DFT results

According to ωB97M-V//ωB97X-D3(BJ), the gas-phase dissociation 1-C4F8⁻ → CF2CFCF2⁻ + CF3 (parent molecule: octafluoro-1-butene) (remark: not checked against measurements) has a dissociation energy (T = 0 K) of 2.70 eV.

According to ωB97M-V//ωB97X-D3(BJ), the gas-phase abstraction Co(tmeda)Cl2 + H → Co(CH3N(CH3)CH2CHN(CH3)CH3)Cl2 + H2 (tmeda: tetramethylethylenediamine) (remark: spin-contaminated) has an Eckart tunneling coefficient of the highest-lying transition state at 100 °C of 2.2, an Eckart tunneling coefficient of the highest-lying transition state at 200 °C of 1.6, an Eckart tunneling coefficient of the highest-lying transition state at 300 °C of 1.4 and an Eckart tunneling coefficient of the highest-lying transition state at 400 °C of 1.3.

According to ωB97M-V//ωB97X-D3(BJ), gaseous BBr2 has a spin multiplicity of the ground state of 2.

At the r²SCAN with HSE06 band edges level, Zn-site Cr in indium gallium zinc oxide (space group R3m) (remark: a further charge may be stable; this method missed its lab check) shows a lower end of the stable charge-state range of 0.00 e.

According to PBE0-D3(BJ)//ωB97X-D3(BJ), gaseous CoF(CO)2 (name: dicarbonylfluorocobalt) (remark: not checked against measurements) has a vertical ionization energy of 9.16 eV, an adiabatic ionization potential of 8.52 eV, an adiabatic electron affinity Eea of 1.63 eV and an anion vertical detachment energy of 1.89 eV.

At the optB88-vdW on rev-vdW-DF2 geometries level, an ordered monolayer of the phosphonic acid C10H6F17O3P (R-PO(OH)2 → RPO3* + H2, R = 1H,1H,2H,2H-perfluorodecyl) on adsorbate-free Ru(0001) surface (molecules packed at 2.27 per nm², 1 to a cell) (remark: this kind of calculation missed its lab check; such changes were mostly too negative; noisy by about 0.05 eV) shows a work-function modification Δϕ due to the coating of 0.29 eV.

According to r²SCAN+rVV10, CoCp(CO)2 adsorbed on hydroxylated α-Al2O3(0001), with 15.3 bridging OH per nm² (coverage 0.73 per nm², intact) has a closest nonbonded contact between adsorbate Co and surface H of 2.60 angstrom, a largest Co-C bond length change upon adsorption of 0.040 angstrom and a maximum change in C–C bond length upon adsorption of -0.021 angstrom.

According to r²SCAN+rVV10//rev-vdW-DF2, ring fragment cyclo[CCHCHCHCH] adsorbed on the Si-terminated TaSi2(10-12) facet (remark: the same calculation in rev-vdW-DF2 missed its lab check) has an E_form using CH4 gas and H2 gas as references of 5.96 eV.